Calculated properties

We ran r²SCAN+rVV10 + harmonic transition-state theory on rescaled r²SCAN geometries and vibrations on interstitial oxygen (Oᵢ) diffusion in Ni₃Al (space group Pm3̄m, No. 221) (under 1 bar of O2, as if the solution stayed dilute and no compound formed) (remark: not checked against measurements; run without spin, though r2SCAN would give the crystal moments) and found that its log₁₀[Φ/(atoms m⁻¹ s⁻¹)] at 800 °C is 15.8.

We ran RPBE + harmonic transition-state theory on rescaled r²SCAN geometries and vibrations on F migration by the interstitial mechanism in Pd2Si (space group P-62m) (in the fastest direction, along [001], under 1 bar each of HF and H2, as if the solution stayed dilute and no compound formed) (remark: not checked against measurements) and found that its log₁₀[Φ/(atoms m⁻¹ s⁻¹)] at 100 °C is -24.1, its log₁₀[Φ/(atoms m⁻¹ s⁻¹)] at 400 °C is -5.4 and its log₁₀[Φ/(atoms m⁻¹ s⁻¹)] at 800 °C is 3.4.

We ran r²SCAN + harmonic transition-state theory on interstitial oxygen (Oᵢ) diffusion in Ta (space group Im3̄m, No. 229) (under 1 bar of O2, as if the solution stayed dilute and no compound formed) (remark: this method missed its lab check on diffusivities; beyond the dilute limit, so only a formal value) and found that its log₁₀[Φ/(atoms m⁻¹ s⁻¹)] at 100 °C is 59.6, its log₁₀[Φ/(atoms m⁻¹ s⁻¹)] at 400 °C is 41.0 and its log₁₀[Φ/(atoms m⁻¹ s⁻¹)] at 800 °C is 32.4.

When F migration by the interstitial mechanism in TaN (space group P-62m) (on the way F takes a site of N and pushes that atom out, in the fastest direction, along [001], under 1 bar each of HF and H2, as if the solution stayed dilute and no compound formed) is calculated with r²SCAN+rVV10 + harmonic transition-state theory on rescaled r²SCAN geometries and vibrations (remark: not checked against measurements; a lower path may have been missed), the log₁₀[Φ/(atoms m⁻¹ s⁻¹)] at 100 °C is -64.8, the log₁₀[Φ/(atoms m⁻¹ s⁻¹)] at 400 °C is -28.0 and the log₁₀[Φ/(atoms m⁻¹ s⁻¹)] at 800 °C is -10.9.

We ran PBEsol + harmonic transition-state theory on rescaled r²SCAN geometries and vibrations on interstitial bromine (Brᵢ) diffusion in CuAl₂ (space group I4/mcm, No. 140) (in the fastest direction, along [001], under 1 bar each of HBr and H2, as if the solution stayed dilute and no compound formed) (remark: not checked against measurements; the small cell strains the interstitial, raising its energy; the small cell strains the saddle, raising its energy; the whole cell distorts at a saddle, so it may depend much on the cell's size; one saddle of the network is mostly a move of host atoms, with an assumed prefactor; one hop wasn't confirmed by a DFT saddle, so a barrier may be higher) and found that its log₁₀[Φ/(atoms m⁻¹ s⁻¹)] at 100 °C is -34.6, its log₁₀[Φ/(atoms m⁻¹ s⁻¹)] at 400 °C is -11.4 and its log₁₀[Φ/(atoms m⁻¹ s⁻¹)] at 800 °C is -0.6.

When interstitial carbon (Cᵢ) diffusion in Ni (space group Fm3̄m, No. 225) (ferromagnetic, under 1 bar each of CH4 and H2, as if the solution stayed dilute and no compound formed) is calculated with PBEsol + harmonic transition-state theory on rescaled RPBE geometries and vibrations (remark: the same calculation in RPBE missed its lab check on diffusivities), the log₁₀[Φ/(atoms m⁻¹ s⁻¹)] at 100 °C is -15.7 and the log₁₀[Φ/(atoms m⁻¹ s⁻¹)] at 400 °C is 4.1.

We ran r²SCAN + harmonic transition-state theory on interstitial fluorine (Fᵢ) diffusion in WN (space group Pm3̄m, No. 221) (at rest F takes a site of N and pushes that atom out, under 1 bar of F2, as if the solution stayed dilute and no compound formed) (remark: not checked against measurements; the lowest interstitial has a host atom off its site, which may take a high barrier to reach; in the undisturbed crystal it would dissolve less, bind to vacancies much more strongly and perhaps move faster; a lower path may have been missed; reaching this path from the most stable site may cost more; beyond the dilute limit, so only a formal value) and found that its log₁₀[Φ/(atoms m⁻¹ s⁻¹)] at 100 °C is -29.8, its log₁₀[Φ/(atoms m⁻¹ s⁻¹)] at 400 °C is -8.6 and its log₁₀[Φ/(atoms m⁻¹ s⁻¹)] at 800 °C is 1.3.

We ran RPBE + harmonic transition-state theory on rescaled r²SCAN geometries and vibrations on N migration by the interstitial mechanism in Hf (space group P63/mmc) (in the fastest direction, nearly isotropic, under 1 bar of N2, as if the solution stayed dilute and no compound formed) (remark: the same calculation in r2SCAN missed its lab check on diffusivities; beyond the dilute limit, so only a formal value) and found that its log₁₀[Φ/(atoms m⁻¹ s⁻¹)] at 100 °C is 30.7, its log₁₀[Φ/(atoms m⁻¹ s⁻¹)] at 400 °C is 25.1 and its log₁₀[Φ/(atoms m⁻¹ s⁻¹)] at 800 °C is 22.6.

When interstitial nitrogen (Nᵢ) diffusion in V (space group Im3̄m, No. 229) (under 1 bar each of NH3 and H2, as if the solution stayed dilute and no compound formed) is calculated with r²SCAN+rVV10 + harmonic transition-state theory on rescaled r²SCAN geometries and vibrations (remark: the same calculation in r2SCAN missed its lab check on diffusivities; run without spin, though r2SCAN would give the crystal moments; beyond the dilute limit, so only a formal value), the log₁₀[Φ/(atoms m⁻¹ s⁻¹)] at 100 °C is 40.4, the log₁₀[Φ/(atoms m⁻¹ s⁻¹)] at 400 °C is 33.0 and the log₁₀[Φ/(atoms m⁻¹ s⁻¹)] at 800 °C is 29.8.

We ran PBEsol + harmonic transition-state theory on rescaled r²SCAN geometries and vibrations on interstitial iodine (Iᵢ) diffusion in W (space group Im3̄m, No. 229) (under 1 bar each of HI and H2, as if the solution stayed dilute and no compound formed) (remark: not checked against measurements; the small cell strains the interstitial, raising its energy; the small cell strains the saddle, raising its energy) and found that its log₁₀[Φ/(atoms m⁻¹ s⁻¹)] at 100 °C is -176.6, its log₁₀[Φ/(atoms m⁻¹ s⁻¹)] at 400 °C is -90.6 and its log₁₀[Φ/(atoms m⁻¹ s⁻¹)] at 800 °C is -50.6.

When H migration by the interstitial mechanism in RhSi (space group Pnma) (no tunneling, in the fastest direction, nearly isotropic, under 1 bar of H2, as if the solution stayed dilute and no compound formed) is calculated with RPBE + harmonic transition-state theory on rescaled r²SCAN geometries and vibrations (remark: not checked against measurements), the log₁₀[Φ/(atoms m⁻¹ s⁻¹)] at 100 °C is 3.5, the log₁₀[Φ/(atoms m⁻¹ s⁻¹)] at 400 °C is 10.5 and the log₁₀[Φ/(atoms m⁻¹ s⁻¹)] at 800 °C is 13.8.

When interstitial chlorine (Clᵢ) diffusion in Cu (space group Fm3̄m, No. 225) (under 1 bar each of HCl and H2, as if the solution stayed dilute and no compound formed) is calculated with RPBE + harmonic transition-state theory on rescaled r²SCAN geometries and vibrations (remark: not checked against measurements; the small cell strains the interstitial, raising its energy; the small cell strains the saddle, raising its energy), the log₁₀[Φ/(atoms m⁻¹ s⁻¹)] at 100 °C is -51.2, the log₁₀[Φ/(atoms m⁻¹ s⁻¹)] at 400 °C is -20.7 and the log₁₀[Φ/(atoms m⁻¹ s⁻¹)] at 800 °C is -6.4.

When interstitial oxygen (Oᵢ) diffusion in NbAl₃ (space group I4/mmm, No. 139) (in the fastest direction, within the (001) plane, under 1 bar of O2, as if the solution stayed dilute and no compound formed) is calculated with r²SCAN + harmonic transition-state theory (remark: not checked against measurements; beyond the dilute limit, so only a formal value), the log₁₀[Φ/(atoms m⁻¹ s⁻¹)] at 100 °C is 31.2, the log₁₀[Φ/(atoms m⁻¹ s⁻¹)] at 400 °C is 25.1 and the log₁₀[Φ/(atoms m⁻¹ s⁻¹)] at 800 °C is 22.4.

We ran PBEsol + harmonic transition-state theory on rescaled r²SCAN geometries and vibrations on interstitial chlorine (Clᵢ) diffusion in RhAl (space group Pm3̄m, No. 221) (under 1 bar each of HCl and H2, as if the solution stayed dilute and no compound formed) (remark: not checked against measurements; the small cell strains the interstitial, raising its energy; the small cell strains the saddle, raising its energy) and found that its log₁₀[Φ/(atoms m⁻¹ s⁻¹)] at 100 °C is -90.9, its log₁₀[Φ/(atoms m⁻¹ s⁻¹)] at 400 °C is -42.7 and its log₁₀[Φ/(atoms m⁻¹ s⁻¹)] at 800 °C is -20.2.

When S migration by the interstitial mechanism in RuAl (space group Pm-3m) (under 1 bar each of H2S and H2, as if the solution stayed dilute and no compound formed) is calculated with r²SCAN+rVV10 + harmonic transition-state theory on rescaled r²SCAN geometries and vibrations (remark: not checked against measurements), the log₁₀[Φ/(atoms m⁻¹ s⁻¹)] at 100 °C is -33.8, the log₁₀[Φ/(atoms m⁻¹ s⁻¹)] at 400 °C is -9.7 and the log₁₀[Φ/(atoms m⁻¹ s⁻¹)] at 800 °C is 1.5.

We ran r²SCAN+rVV10 + harmonic transition-state theory on rescaled r²SCAN geometries and vibrations on H migration by the interstitial mechanism in Zr (space group P63/mmc) (no tunneling, in the fastest direction, nearly isotropic, under 1 bar of H2, as if the solution stayed dilute and no compound formed) (remark: the same calculation in r2SCAN missed its lab check on activation energies; beyond the dilute limit, so only a formal value) and found that its log₁₀[Φ/(atoms m⁻¹ s⁻¹)] at 100 °C is 20.4, its log₁₀[Φ/(atoms m⁻¹ s⁻¹)] at 400 °C is 20.0 and its log₁₀[Φ/(atoms m⁻¹ s⁻¹)] at 800 °C is 19.8.

When interstitial fluorine (Fᵢ) diffusion in Al (space group Fm3̄m, No. 225) (under 1 bar of F2, as if the solution stayed dilute and no compound formed) is calculated with RPBE + harmonic transition-state theory on rescaled r²SCAN geometries and vibrations (remark: not checked against measurements; beyond the dilute limit, so only a formal value), the log₁₀[Φ/(atoms m⁻¹ s⁻¹)] at 100 °C is 35.3, the log₁₀[Φ/(atoms m⁻¹ s⁻¹)] at 400 °C is 27.8 and the log₁₀[Φ/(atoms m⁻¹ s⁻¹)] at 800 °C is 24.4.

When interstitial oxygen (Oᵢ) diffusion in TiSi₂ (space group Fddd, No. 70) (with a the shortest axis and c the longest, in the fastest direction, along [100], under 1 bar each of H2O and H2, as if the solution stayed dilute and no compound formed) is calculated with PBEsol + harmonic transition-state theory on rescaled r²SCAN geometries and vibrations (remark: not checked against measurements; reaching this path from the most stable site may cost more), the log₁₀[Φ/(atoms m⁻¹ s⁻¹)] at 100 °C is -6.0, the log₁₀[Φ/(atoms m⁻¹ s⁻¹)] at 400 °C is 5.8 and the log₁₀[Φ/(atoms m⁻¹ s⁻¹)] at 800 °C is 11.4.

When interstitial chlorine (Clᵢ) diffusion in Pd (space group Fm3̄m, No. 225) (under 1 bar of Cl2, as if the solution stayed dilute and no compound formed) is calculated with r²SCAN+rVV10 + harmonic transition-state theory on rescaled r²SCAN geometries and vibrations (remark: not checked against measurements; run without spin, though r2SCAN would give the crystal moments), the log₁₀[Φ/(atoms m⁻¹ s⁻¹)] at 100 °C is -29.2, the log₁₀[Φ/(atoms m⁻¹ s⁻¹)] at 400 °C is -8.3 and the log₁₀[Φ/(atoms m⁻¹ s⁻¹)] at 800 °C is 1.4.

We ran RPBE + harmonic transition-state theory on rescaled r²SCAN geometries and vibrations on interstitial chlorine (Clᵢ) diffusion in Ir (space group Fm3̄m, No. 225) (under 1 bar of Cl2, as if the solution stayed dilute and no compound formed) (remark: not checked against measurements; the small cell strains the interstitial, raising its energy; the small cell strains the saddle, raising its energy) and found that its log₁₀[Φ/(atoms m⁻¹ s⁻¹)] at 100 °C is -120.0, its log₁₀[Φ/(atoms m⁻¹ s⁻¹)] at 400 °C is -58.8 and its log₁₀[Φ/(atoms m⁻¹ s⁻¹)] at 800 °C is -30.3.

We ran r²SCAN + harmonic transition-state theory on interstitial phosphorus (Pᵢ) diffusion in Rh (space group Fm3̄m, No. 225) (under 1 bar each of PH3 and H2, as if the solution stayed dilute and no compound formed) (remark: not checked against measurements; the small cell strains the saddle, raising its energy) and found that its log₁₀[Φ/(atoms m⁻¹ s⁻¹)] at 100 °C is -14.7, its log₁₀[Φ/(atoms m⁻¹ s⁻¹)] at 400 °C is 2.1 and its log₁₀[Φ/(atoms m⁻¹ s⁻¹)] at 800 °C is 10.1.

When interstitial hydrogen (Hᵢ) diffusion in MoC (space group P6̄m2, No. 187) (no tunneling, in the fastest direction, along [001], under 1 bar of H2, as if the solution stayed dilute and no compound formed) is calculated with r²SCAN+rVV10 + harmonic transition-state theory on rescaled r²SCAN geometries and vibrations (remark: not checked against measurements; the barrier along one axis is at rougher settings; one hop wasn't confirmed by a DFT saddle, so a barrier may be higher), the log₁₀[Φ/(atoms m⁻¹ s⁻¹)] at 100 °C is 5.4, the log₁₀[Φ/(atoms m⁻¹ s⁻¹)] at 400 °C is 11.7 and the log₁₀[Φ/(atoms m⁻¹ s⁻¹)] at 800 °C is 14.6.

When interstitial nitrogen (Nᵢ) diffusion in Ru (space group P6₃/mmc, No. 194) (in the fastest direction, along [001], under 1 bar each of NH3 and H2, as if the solution stayed dilute and no compound formed) is calculated with RPBE + harmonic transition-state theory on rescaled r²SCAN geometries and vibrations (remark: the same calculation in r2SCAN missed its lab check on diffusivities), the log₁₀[Φ/(atoms m⁻¹ s⁻¹)] at 100 °C is -24.1, the log₁₀[Φ/(atoms m⁻¹ s⁻¹)] at 400 °C is -2.8 and the log₁₀[Φ/(atoms m⁻¹ s⁻¹)] at 800 °C is 7.2.

We ran PBEsol + harmonic transition-state theory on rescaled r²SCAN geometries and vibrations on interstitial argon (Arᵢ) diffusion in Al₃Sc (space group Pm3̄m, No. 221) (at rest Ar takes a site of Al and pushes that atom out, under 1 bar of Ar, as if the solution stayed dilute and no compound formed) (remark: not checked against measurements; the small cell strains the interstitial, raising its energy) and found that its log₁₀[Φ/(atoms m⁻¹ s⁻¹)] at 100 °C is -109.9, its log₁₀[Φ/(atoms m⁻¹ s⁻¹)] at 400 °C is -53.9 and its log₁₀[Φ/(atoms m⁻¹ s⁻¹)] at 800 °C is -27.8.

When F migration by the interstitial mechanism in PtAl2 (space group Fm-3m) (under 1 bar each of HF and H2, as if the solution stayed dilute and no compound formed) is calculated with RPBE + harmonic transition-state theory on rescaled r²SCAN geometries and vibrations (remark: not checked against measurements; a lower, broken-up form of the interstitial isn't counted; one hop wasn't confirmed by a DFT saddle, so a barrier may be higher; in at least one functional the barrier is too small to resolve), the log₁₀[Φ/(atoms m⁻¹ s⁻¹)] at 100 °C is -1.6, the log₁₀[Φ/(atoms m⁻¹ s⁻¹)] at 400 °C is 7.1 and the log₁₀[Φ/(atoms m⁻¹ s⁻¹)] at 800 °C is 11.2.

We ran PBEsol + harmonic transition-state theory on rescaled r²SCAN geometries and vibrations on interstitial hydrogen (Hᵢ) diffusion in V₂N (space group P3̄1m, No. 162) (no tunneling, in the fastest direction, within the (001) plane, under 1 bar of H2, as if the solution stayed dilute and no compound formed) (remark: not checked against measurements; reaching this path from the most stable site may cost more; beyond the dilute limit, so only a formal value) and found that its log₁₀[Φ/(atoms m⁻¹ s⁻¹)] at 100 °C is 11.9 and its log₁₀[Φ/(atoms m⁻¹ s⁻¹)] at 400 °C is 15.0.

We ran r²SCAN+rVV10 + harmonic transition-state theory on rescaled r²SCAN geometries and vibrations on Br migration by the interstitial mechanism in NiAl (space group Pm-3m) (under 1 bar each of HBr and H2, as if the solution stayed dilute and no compound formed) (remark: not checked against measurements; the small cell strains the interstitial, raising its energy; the small cell strains the saddle, raising its energy) and found that its log₁₀[Φ/(atoms m⁻¹ s⁻¹)] at 100 °C is -99.7, its log₁₀[Φ/(atoms m⁻¹ s⁻¹)] at 400 °C is -47.7 and its log₁₀[Φ/(atoms m⁻¹ s⁻¹)] at 800 °C is -23.5.

We ran RPBE + harmonic transition-state theory on rescaled r²SCAN geometries and vibrations on interstitial nitrogen (Nᵢ) diffusion in TaC (space group Fm3̄m, No. 225) (under 1 bar each of NH3 and H2, as if the solution stayed dilute and no compound formed) (remark: not checked against measurements) and found that its log₁₀[Φ/(atoms m⁻¹ s⁻¹)] at 100 °C is -54.9, its log₁₀[Φ/(atoms m⁻¹ s⁻¹)] at 400 °C is -19.8 and its log₁₀[Φ/(atoms m⁻¹ s⁻¹)] at 800 °C is -3.4.

We ran r²SCAN + harmonic transition-state theory on rescaled RPBE geometries and vibrations on interstitial oxygen (Oᵢ) diffusion in Co (space group P6₃/mmc, No. 194) (ferromagnetic, in the fastest direction, nearly isotropic, under 1 bar of O2, as if the solution stayed dilute and no compound formed) (remark: the same calculation in RPBE missed its lab check on diffusivities; this functional tends to overestimate metals' moments; beyond the dilute limit, so only a formal value) and found that its log₁₀[Φ/(atoms m⁻¹ s⁻¹)] at 100 °C is 9.7.

We ran PBEsol + harmonic transition-state theory on rescaled r²SCAN geometries and vibrations on interstitial fluorine (Fᵢ) diffusion in TiN (space group Fm3̄m, No. 225) (under 1 bar each of HF and H2, as if the solution stayed dilute and no compound formed) (remark: not checked against measurements) and found that its log₁₀[Φ/(atoms m⁻¹ s⁻¹)] at 100 °C is -72.4, its log₁₀[Φ/(atoms m⁻¹ s⁻¹)] at 400 °C is -32.2 and its log₁₀[Φ/(atoms m⁻¹ s⁻¹)] at 800 °C is -13.4.

We ran PBEsol + harmonic transition-state theory on rescaled r²SCAN geometries and vibrations on interstitial boron (Bᵢ) diffusion in TiAl₃ (space group I4/mmm, No. 139) (in the fastest direction, within the (001) plane, under 1 bar each of B2H6 and H2, as if the solution stayed dilute and no compound formed) (remark: not checked against measurements) and found that its log₁₀[Φ/(atoms m⁻¹ s⁻¹)] at 100 °C is -1.1.

When interstitial hydrogen (Hᵢ) diffusion in Ti (space group P6₃/mmc, No. 194) (no tunneling, in the fastest direction, nearly isotropic, under 1 bar of H2, as if the solution stayed dilute and no compound formed) is calculated with r²SCAN+rVV10 + harmonic transition-state theory on rescaled r²SCAN geometries and vibrations (remark: the same calculation in r2SCAN missed its lab check on activation energies; beyond the dilute limit, so only a formal value), the log₁₀[Φ/(atoms m⁻¹ s⁻¹)] at 100 °C is 18.8, the log₁₀[Φ/(atoms m⁻¹ s⁻¹)] at 400 °C is 19.1 and the log₁₀[Φ/(atoms m⁻¹ s⁻¹)] at 800 °C is 19.2.